First-principles data

An In atom (bonded to 5 O at 2.05 to 2.30 Å) in amorphous In-Zn-O with In:Zn = 5:1 (defect-free, quenched sample 3) was studied in HSE06 on r2SCAN geometries (remark: such values missed their lab check, which had only other elements; a learned potential made the glass), where its C_Q(¹¹⁵In) equals -208 MHz.
Within HSE06 on r2SCAN geometries, an In atom (bonded to 6 O at 2.11 to 2.39 Å) in amorphous oxide with a metal composition of In:Ga:Zn = 1:3:2 (defect-free, quenched sample 8) (remark: such values missed their lab check, which had only other elements; a learned potential made the glass; the sign means little, as η is near 1) is found to have a C_Q(¹¹⁵In) of 266 MHz.
Within LAK on r2SCAN geometries, an In atom (bonded to 6 O; 3.26 Å from the defect) at interstitial H (charge -1; as a hydroxyl; nearest metals Zn at 2.4 Å, In at 2.6 Å, In at 2.7 Å, In at 3.0 Å and In at 3.3 Å) in amorphous oxide with a metal composition of In:Ga:Zn = 4:1:1 (remark: such values missed their lab check, which had only other elements; a learned potential made the glass; metals trap two of the electrons, and in HSE06 such forms are almost never as stable as charge +1; includes a lasting rearrangement of the glass) is found to have a C_Q(¹¹⁵In) of -228 MHz.
Within LAK on r2SCAN geometries, an In atom (bonded to 6 O; 3.92 Å from the defect) at an O vacancy holding one H (charge +1; as H on metal; the missing O was bonded to 3 In and 1 Ga; nearest metals In at 2.0 Å, In at 2.1 Å, Ga at 2.1 Å, In at 2.7 Å and Ga at 3.7 Å) in amorphous In-Ga-O with In:Ga = 3:1 (remark: such values missed their lab check, which had only other elements; a learned potential made the glass; the sign means little, as η is near 1) is found to have a C_Q(¹¹⁵In) of -175 MHz.
An In atom (bonded to 5 O; to 6 O without the defect; 3.18 Å from the defect) at an O vacancy holding two H (charge +2; as one H on metal and a hydroxyl; the missing O was bonded to 3 In and 1 Zn; nearest metals Zn at 1.8 Å, In at 2.2 Å, In at 2.3 Å, In at 2.8 Å and In at 3.0 Å) in amorphous In-Zn-O with In:Zn = 1:1 was studied in LAK on r2SCAN geometries (remark: such values missed their lab check, which had only other elements; a learned potential made the glass), where its C_Q(¹¹⁵In) equals 172 MHz.
Within r2SCAN meta-GGA, an In atom (bonded to 6 O; 3.61 Å from the defect) at interstitial H (charge +1; as a hydroxyl; nearest metals Zn at 2.6 Å, In at 2.6 Å, In at 2.7 Å, In at 2.7 Å and In at 2.8 Å) in amorphous oxide with a metal composition of In:Ga:Zn = 5:1:3 (remark: such values missed their lab check, which had only other elements; a learned potential made the glass) is found to have a C_Q(¹¹⁵In) of 251 MHz and an asymmetry parameter of the nuclear quadrupole interaction of 0.51.
An In atom (bonded to 6 O; 3.38 Å from the defect) at interstitial H (charge -1; as a hydroxyl; nearest metals In at 2.6 Å, Zn at 2.8 Å, In at 2.8 Å, In at 2.9 Å and In at 3.0 Å) in amorphous oxide with a metal composition of In:Ga:Zn = 3:1:1 was studied in r2SCAN meta-GGA (remark: such values missed their lab check, which had only other elements; a learned potential made the glass; it may ionize in a larger cell; metals trap two of the electrons, and in HSE06 such forms are almost never as stable as charge +1; includes a lasting rearrangement of the glass), where its C_Q(¹¹⁵In) equals -206 MHz and its asymmetry parameter of the nuclear quadrupole interaction equals 0.87.
An In atom (bonded to 5 O at 2.07 to 2.25 Å) in amorphous In-Zn oxide (In:Zn = 1:2) (defect-free, quenched sample 6) was studied in HSE06 on r2SCAN geometries (remark: such values missed their lab check, which had only other elements; a learned potential made the glass), where its C_Q(¹¹⁵In) equals -250 MHz.
An In atom (neighbours O at 2.05, 2.08, 2.12, 2.18 and 2.21 Å; nearest metal In at 3.03 Å; 2.67 Å from the defect) at interstitial H (charge +1; as a hydroxyl; nearest metals In at 2.6 Å, In at 2.7 Å, In at 2.7 Å, Zn at 2.9 Å and Ga at 2.9 Å) in amorphous In-Ga-Zn oxide (In:Ga:Zn = 5:1:6) was studied in HSE06 on r2SCAN geometries (remark: such values missed their lab check, which had only other elements; a learned potential made the glass; includes a lasting rearrangement of the glass), where its C_Q(¹¹⁵In) equals -264 MHz and its asymmetry parameter of the nuclear quadrupole interaction equals 0.36.
An In atom (bonded to 5 O; to 6 O without the defect; 2.52 Å from the defect) at an O vacancy holding two H (charge +2; as one H on metal and a hydroxyl; the missing O was bonded to 4 In; nearest metals In at 2.1 Å, In at 2.2 Å, In at 2.5 Å, In at 2.6 Å and Ga at 3.6 Å) in amorphous In-Ga oxide (In:Ga = 2:1) was studied in LAK on r2SCAN geometries (remark: such values missed their lab check, which had only other elements; a learned potential made the glass), where its C_Q(¹¹⁵In) equals 349 MHz.
An In atom (bonded to 5 O at 2.07 to 2.29 Å) in amorphous oxide with a metal composition of In:Ga:Zn = 1:2:1 (defect-free, quenched sample 8) was studied in HSE06 on r2SCAN geometries (remark: such values missed their lab check, which had only other elements; a learned potential made the glass), where its C_Q(¹¹⁵In) equals 392 MHz.
An In atom (bonded to 7 O; 3.49 Å from the defect) at an O vacancy with one H 2.2 Å away (charge -1; as H on metal; the missing O was bonded to 1 In and 2 Ga; the metals nearest to the vacant site are Ga at 1.0 Å, Ga at 1.8 Å, In at 2.7 Å, In at 3.0 Å and Zn at 3.4 Å) in amorphous oxide with a metal composition of In:Ga:Zn = 2:1:1 was studied in HSE06 on r2SCAN geometries (remark: such values missed their lab check, which had only other elements; a learned potential made the glass; metals trap two of the electrons, and in HSE06 such forms are almost never as stable as charge +1; the sign means little, as η is near 1), where its C_Q(¹¹⁵In) equals -231 MHz.
An In atom (bonded to 6 O at 2.10 to 2.24 Å) in amorphous oxide with a metal composition of In:Ga:Zn = 2:1:2 (defect-free, quenched sample 5) was studied in HSE06 on r2SCAN geometries (remark: such values missed their lab check, which had only other elements; a learned potential made the glass), where its C_Q(¹¹⁵In) equals 142 MHz.
An In atom (bonded to 5 O at 2.07 to 2.30 Å) (the 2nd highest in coupling of 3 such) in amorphous oxide with a metal composition of In:Ga:Zn = 3:2:1 (defect-free, quenched sample 3) was studied in HSE06 on r2SCAN geometries (remark: such values missed their lab check, which had only other elements; a learned potential made the glass), where its C_Q(¹¹⁵In) equals -174 MHz.
Within LAK on r2SCAN geometries, an In atom (with a share of the trapped electrons; neighbours O at 2.17, 2.29, 2.31 and 2.34 Å; nearest metal Ga at 2.60 Å; 3.25 Å from the defect) at interstitial H (charge -1; as a hydroxyl; nearest metals Ga at 2.4 Å, Ga at 2.5 Å, Ga at 2.6 Å, Ga at 2.6 Å and In at 2.8 Å) in amorphous In-Ga oxide (In:Ga = 1:2) (remark: such values missed their lab check, which had only other elements; a learned potential made the glass; metals trap two of the electrons, and in HSE06 such forms are almost never as stable as charge +1; includes a lasting rearrangement of the glass) is found to have a C_Q(¹¹⁵In) of -330 MHz and an asymmetry parameter of the nuclear quadrupole interaction of 0.80.
Within HSE06 on r2SCAN geometries, an In atom (bonded to 5 O; 3.62 Å from the defect) at an O vacancy holding one H (charge +1; as H on metal; the missing O was bonded to 1 In, 1 Ga and 1 Zn; nearest metals Ga at 1.9 Å, In at 2.1 Å, Zn at 2.2 Å, Ga at 3.5 Å and Zn at 3.6 Å) in amorphous In-Ga-Zn oxide (In:Ga:Zn = 1:4:1) (remark: such values missed their lab check, which had only other elements; a learned potential made the glass) is found to have a C_Q(¹¹⁵In) of 177 MHz.
An In atom (bonded to 6 O; 2.40 Å from the defect) at interstitial H (charge -1; as a hydroxyl; nearest metals Ga at 2.1 Å, Ga at 2.3 Å, In at 2.4 Å, Zn at 2.7 Å and Zn at 3.2 Å) in amorphous oxide with a metal composition of In:Ga:Zn = 2:3:1 was studied in HSE06 on r2SCAN geometries (remark: such values missed their lab check, which had only other elements; a learned potential made the glass; the structure isn't a minimum in HSE06; metals trap two of the electrons, and in HSE06 such forms are almost never as stable as charge +1), where its C_Q(¹¹⁵In) equals 251 MHz.
An In atom (bonded to 4 O at 2.04 to 2.10 Å) in a-In2O3 (defect-free, quenched sample 5) was studied in r2SCAN meta-GGA (remark: such values missed their lab check, which had only other elements; a learned potential made the glass), where its C_Q(¹¹⁵In) equals 253 MHz and its asymmetry parameter of the nuclear quadrupole interaction equals 0.57.
Within HSE06 on r2SCAN geometries, an In atom (bonded to 5 O; 3.35 Å from the defect) (the lower in coupling of 2 such) at an O vacancy with one H 4.6 Å away (charge +1; as H on metal; the missing O was bonded to 1 In and 3 Zn; the metals nearest to the vacant site are Zn at 1.9 Å, Zn at 2.3 Å, In at 2.6 Å, Zn at 2.9 Å and Ga at 3.2 Å) in InGaZnO4 quenched into the amorphous state at 270 K ps⁻¹ (remark: such values missed their lab check, which had only other elements; a learned potential made the glass; includes a lasting rearrangement of the glass) is found to have a C_Q(¹¹⁵In) of -165 MHz.
Within HSE06 on r2SCAN geometries, an In atom (bonded to 5 O at 2.07 to 2.25 Å) (the higher in coupling of 2 such) in amorphous In-Ga-O with In:Ga = 1:1 (defect-free, quenched sample 8) (remark: such values missed their lab check, which had only other elements; a learned potential made the glass) is found to have a C_Q(¹¹⁵In) of 319 MHz.
An In atom (bonded to 5 O; 3.81 Å from the defect) at an O vacancy with one H 2.2 Å away (charge -1; as H on metal; the missing O was bonded to 4 Zn; the metals nearest to the vacant site are Zn at 1.6 Å, Zn at 1.6 Å, Zn at 1.9 Å, Zn at 2.3 Å and Zn at 3.4 Å) in amorphous In-Zn-O with In:Zn = 1:5 was studied in LAK on r2SCAN geometries (remark: such values missed their lab check, which had only other elements; a learned potential made the glass; it may ionize in a larger cell; metals trap two of the electrons, and in HSE06 such forms are almost never as stable as charge +1), where its C_Q(¹¹⁵In) equals 245 MHz.
An In atom (bonded to 5 O; 3.45 Å from the defect) at two interstitial H from a split H2 (charge 0; as one H on metal and a hydroxyl; the metals nearest to either H are Zn at 1.6 Å, Zn at 1.7 Å, Zn at 2.5 Å, Zn at 2.5 Å and In at 2.7 Å) in amorphous In-Zn oxide (In:Zn = 1:3) was studied in HSE06 on r2SCAN geometries (remark: such values missed their lab check, which had only other elements; a learned potential made the glass; includes a lasting rearrangement of the glass), where its C_Q(¹¹⁵In) equals 156 MHz.
An In atom (bonded to 6 O; 3.48 Å from the defect) at an O vacancy holding one H (charge +1; as H on metal; the missing O was bonded to 2 Ga and 1 Zn; nearest metals Ga at 1.8 Å, Zn at 1.9 Å, Ga at 2.8 Å, Ga at 3.2 Å and In at 3.5 Å) in amorphous oxide with a metal composition of In:Ga:Zn = 10:1:1 was studied in r2SCAN meta-GGA (remark: such values missed their lab check, which had only other elements; a learned potential made the glass), where its C_Q(¹¹⁵In) equals -277 MHz and its asymmetry parameter of the nuclear quadrupole interaction equals 0.60.
An In atom (bonded to 6 O; 3.76 Å from the defect) at interstitial H (charge +1; as a hydroxyl; nearest metals Zn at 2.4 Å, Zn at 2.5 Å, In at 2.6 Å, Zn at 2.6 Å and Zn at 3.0 Å) in amorphous In-Zn oxide (In:Zn = 2:1) was studied in r2SCAN meta-GGA (remark: such values missed their lab check, which had only other elements; a learned potential made the glass), where its C_Q(¹¹⁵In) equals 55 MHz and its asymmetry parameter of the nuclear quadrupole interaction equals 0.66.